DFT results

Task: estimate the r²SCAN result for amorphous Si-Ca-Mg-B-O-N (cation ratio Si:Ca:Mg:B = 55:18:18:9, N/(N+O) = 0.3) (remark: a learned potential made the glass).
Answer: ε_s 8.12

Q: What does r²SCAN with HSE06's shift give for amorphous Si-Al-B-O-N (cation ratio Si:Al:B = 55:40:5, N/(N+O) = 0.42) (remark: a learned potential made the glass)?
A: The computed optical band gap (Tauc) is 5.30 eV and the refractive index n at λ = 633 nm is 1.785.

Q: What does r²SCAN give for amorphous Cu–Y (74 at.% Cu and 26 at.% Y) (remark: a learned potential made the glass)?
A: The ρ is 7.110 g cm⁻³, the mean coordination is 11.6, the average bond distance is 2.806 Å and the formation energy relative to the pure elements is -0.155 eV atom⁻¹.

Q: What does r²SCAN+rVV10 give for amorphous AlLuHfSiOx (Al:Lu:Hf:Si = 52:21:18:9) (remark: a learned potential made the glass)?
A: The ρ is 5.795 g cm⁻³, the Young's modulus E is 130 GPa, the average cation coordination is 5.17, the average bond distance is 1.974 Å and the formation energy relative to the pure elements is -3.41 eV atom⁻¹.

Task: estimate the r²SCAN+rVV10 result for amorphous SiLaYAlOx (Si:La:Y:Al = 52:22:17:9) (remark: a learned potential made the glass).
Answer: ρ 3.975 g cm⁻³, Young's modulus E 83.2 GPa, average cation coordination 5.15, average bond distance 2.059 Å and formation energy relative to the pure elements -3.34 eV atom⁻¹

Task: estimate the r²SCAN with HSE06's shift result for amorphous TaGaTiSiOx (Ta:Ga:Ti:Si = 38:26:22:14) (remark: a learned potential made the glass).
Answer: computed optical band gap (Tauc) 4.44 eV and refractive index n at λ = 633 nm 2.002

Task: estimate the r²SCAN with HSE06's shift result for amorphous ZnGaOx (Zn:Ga = 70:30) (remark: a learned potential made the glass).
Answer: refractive index n at λ = 633 nm 1.987

Q: What does a learned potential give for amorphous Ge32Se68?
A: The ρ is 3.887 g cm⁻³, the total atomic number density is 30.42 atoms/nm³ and the mean coordination number ⟨r⟩ is 2.646.

Q: What does r²SCAN with HSE06's shift give for amorphous Si-Al-O-N (cation ratio Si:Al = 79:21, N/(N+O) = 0.27) (remark: a learned potential made the glass)?
A: The computed optical band gap (Tauc) is 5.78 eV and the refractive index n at λ = 633 nm is 1.647.

Q: What does r²SCAN with HSE06's shift give for amorphous Hf-O-N (N/(N+O) = 0.11) (remark: a learned potential made the glass)?
A: The computed optical band gap (Tauc) is 4.33 eV and the refractive index n at λ = 633 nm is 2.176.

Q: What does r²SCAN give for amorphous Fe–Nb–Si–B (77 at.% Fe, 10 at.% Nb, 6 at.% Si and 7 at.% B) (remark: a learned potential made the glass)?
A: The ρ is 7.523 g cm⁻³, the mean coordination is 12.4, the average bond distance is 2.587 Å and the formation energy relative to the pure elements is 0.0421 eV atom⁻¹.

Q: What does r²SCAN with HSE06's shift give for amorphous B-Al-O-N (cation ratio B:Al = 56:44, N/(N+O) = 0.28) (remark: a learned potential made the glass)?
A: The computed optical band gap (Tauc) is 5.30 eV and the refractive index n at λ = 633 nm is 1.695.

Q: What does r²SCAN+rVV10 give for amorphous NbLaAlOx (Nb:La:Al = 39:35:26) (remark: a learned potential made the glass)?
A: The ρ is 5.049 g cm⁻³, the Young's modulus E is 92.0 GPa, the average cation coordination is 6.09, the average bond distance is 2.190 Å and the formation energy relative to the pure elements is -3.30 eV atom⁻¹.

Task: estimate the a learned potential result for amorphous Ge–As–Se (28 at.% Ge, 18 at.% As and 54 at.% Se).
Answer: ρ 4.269 g cm⁻³, total atomic number density 33.62 atoms/nm³ and mean coordination number ⟨r⟩ 2.748

Task: estimate the r²SCAN result for amorphous Fe64B26Ta10 (remark: a learned potential made the glass).
Answer: ρ 8.790 g cm⁻³, mean coordination 11.9, average bond distance 2.479 Å and formation energy relative to the pure elements -0.0111 eV atom⁻¹

Q: What does r²SCAN with HSE06's shift give for amorphous AlZrGaHfOx (Al:Zr:Ga:Hf = 39:39:17:5) (remark: a learned potential made the glass)?
A: The computed optical band gap (Tauc) is 5.42 eV and the refractive index n at λ = 633 nm is 1.960.

Task: estimate the r²SCAN result for amorphous Al40Hf36Si24 oxide (remark: a learned potential made the glass).
Answer: ε_s 10.4

Q: What does r²SCAN with HSE06's shift give for amorphous Ge–Te–Se (13 at.% Ge, 60 at.% Te and 27 at.% Se) (remark: a learned potential made the glass)?
A: The refractive index n at λ = 1550 nm is 3.901.

Task: estimate the r²SCAN+rVV10 result for amorphous indium gallium zinc oxide (In0.4Ga0.38Zn0.22O1.39) (remark: a learned potential made the glass).
Answer: ρ 6.062 g cm⁻³, Young's modulus E 110 GPa, average cation coordination 4.95, average bond distance 2.033 Å and formation energy relative to the pure elements -1.83 eV atom⁻¹

Q: What does r²SCAN with HSE06's shift give for amorphous La-Hf-O-N (cation ratio La:Hf = 55:45, N/(N+O) = 0.44) (remark: a learned potential made the glass)?
A: The computed optical band gap (Tauc) is 3.20 eV and the refractive index n at λ = 633 nm is 2.345.

Task: estimate the r²SCAN+rVV10 result for amorphous TaZrAlLaOx (Ta:Zr:Al:La = 34:25:23:18) (remark: a learned potential made the glass).
Answer: ρ 6.189 g cm⁻³, Young's modulus E 107 GPa, average cation coordination 5.92, average bond distance 2.102 Å and formation energy relative to the pure elements -3.37 eV atom⁻¹

Q: What does r²SCAN give for amorphous Al50La26Sc12Si12 oxide (remark: a learned potential made the glass)?
A: The energy of formation (E_form) is -3.341 eV atom⁻¹.

Q: What does r²SCAN give for amorphous Co56Y24B20 (remark: a learned potential made the glass)?
A: The ρ is 6.616 g cm⁻³, the mean coordination is 11.2, the average bond distance is 2.648 Å and the formation energy relative to the pure elements is -0.0869 eV atom⁻¹.

Q: What does r²SCAN give for amorphous Ti50Zr36Si14 oxide (remark: a learned potential made the glass)?
A: The ε_s is 21.2.